Crystal & Symmetry & Case & Method & Remark & Result \\
\hline
Ta(C2H4)(CH3)3Cl* dissociation to Ta(CH3)3Cl* + C2H4* on Al3Ta(110)-Al & - & - & harmonic transition-state theory on rev-vdW-DF2 & this method missed its lab check on barriers; a lower path, on which other bonds change too, may exist & log10 k_f(200 °C) in s⁻¹ -1.0; log10 k_f(300 °C) in s⁻¹ 1.8; log10 k_f(400 °C) in s⁻¹ 3.8; log10 of the reverse rate coefficient in s⁻¹ per surface site at 300 °C, for unit coverages of the reacting species -4.5 \\
unsupported (110) nanosheet comprising 8 cationic layers of orthorhombic Pca21-HfO2 & - & polar direction c, strained -1.5% along both in-plane directions, no surface passivation & r2SCAN on r2SCAN+rVV10 geometries & not checked against measurements & surface energy σ (mean of both faces, relative to the equally strained crystal) 1.91 J/m2; energy with respect to strain-free monoclinic bulk (P21/c) 618.9 meV per cation; E_rel of the parent bulk at equal strain (ref. unstrained bulk m-phase, P21/c) 91.7 meV per cation; absolute vacuum-level difference between the two surfaces 0.01 eV \\
SrRh2P2 & No. 139 & after r2SCAN structural relaxation & r2SCAN + spin-orbit coupling & - & Sharvin conductance per unit area through the (001) plane 0.442 ×10¹⁵ S/m²; Sharvin conductance per unit area through the (100) plane 0.545 ×10¹⁵ S/m²; Sharvin conductance per unit area through the (110) plane 0.580 ×10¹⁵ S/m²; Sharvin conductance per unit area through the (101) plane 0.544 ×10¹⁵ S/m²; Sharvin conductance per unit area through the (111) plane 0.577 ×10¹⁵ S/m² \\
Ir & No. 225 & free-standing (111) nanofilm (thickness 1.78 nm), 8 atomic layers thick, [1-21] transport direction, T = 300 K & r²SCAN & not checked against measurements & ballistic Landauer conductance per width 38.6 G₀/nm; ballistic electrical conductance divided by cross-section area 1.68 ×10¹⁵ S/m²; specific ballistic conductance (G/A) divided by its bulk value 0.845; σ/σ_bulk (same constant τ) 0.726 \\
dissociation of adsorbed CH3CCHCCH into adsorbed CH2CCHCCH and H on Mo(321) & - & - & rev-vdW-DF2 & not checked against measurements & energy change of the surface reaction, each species adsorbed on its own -0.21 eV \\
single MoS2 sheet & - & one impact of a neutral 25 eV Ar atom, incidence: normal, impact parameters: 1.44 Å and 1.89 Å (two first-layer S atoms), slab temperature: 0 K, depth origin: topmost host atom, positive downward & r2SCAN molecular dynamics & one trajectory, not a mean & depth z of the projectile 1.2 fs into the simulation -3.42 Å; depth z of the projectile 7.1 fs into the simulation -2.77 Å; depth z of the projectile 13.1 fs into the simulation -2.12 Å; depth z of the projectile 19.2 fs into the simulation -1.48 Å; depth z of the projectile 26.3 fs into the simulation -0.84 Å; depth z of the projectile 38.3 fs into the simulation -0.12 Å \\
rutile TiO2 with 2 La for Ti and 1 Mo for Ti in 8 formula units & - & lowest arrangement found, stress-free, space group P1, the ideal rutile cell's axes a ≤ b, single domain at 0 K and fixed strain & PBEsol & the same calculation in r2SCAN+rVV10 missed its lab check; the rutile cell is partly reconstructed; the cell is polar, so this may be a frozen ferroelectric's response; undoped rutile TiO2 comes out much too soft & isotropic average of the static dielectric tensor 35.6; static k-value in the a direction 40.4; static permittivity ε_b 44.1; c-axis static dielectric constant 22.2 \\
4H-SiC & P63mc & O on C's site, on the quasi-cubic site of C, net spin 1 μB at charge +1 and 0 μB at charge 0, in a metastable form at charge +1 & HSE06 & such values missed their lab check & photoluminescence linewidth at 0 K for recombination of a valence-band hole with the defect in charge state 0 0.52 eV \\
fcc Cu(111) / Pmmn Cu3Al(100) junction & - & lowest layer listed first, 4 and 1 surface cells matched, strain within 1.1%, close-packed rows parallel & r²SCAN & this method missed its lab check; an idealized interface & interfacial work of adhesion, Cu3Al overlayer on Cu 3.05 J/m2 \\
amorphous InGaZnO4 cooled from the melt at 3 K/ps & - & O atom (bonded to 2 In and 1 Ga at 1.87 to 2.19 Å), pristine, quenched model 5 & HSE06 on r2SCAN geometries & such values missed their lab check; a learned potential made the glass & ¹⁷O C_Q 5.96 MHz \\
Cl solute at the fcc Rh Σ7 (321)[-111] STGB & - & substitutional solute on the Rh site, 1.23 atoms nm⁻² & r2SCAN + Landauer transport & this method missed its lab check on pure metals' clean boundaries; may not be converged & impurity-induced excess boundary resistance (resistance × area) 0.019 fΩ m²; area-specific resistance 0.523 fΩ m²; mean electron reflection probability 54.7 %; conductance per area from the Landauer formula 1.047 ×10¹⁵ S/m² \\
gaseous PtI3⁺ & - & triplet, rearranged, cation of: platinum triiodide & B2GP-PLYP-D3(BJ)//ωB97X-D3(BJ) & the singlet is spin-contaminated, so the true gap is probably about twice this; a ground state's spin is unsure & singlet–triplet electronic energy gap (E_S − E_T) 0.03 eV \\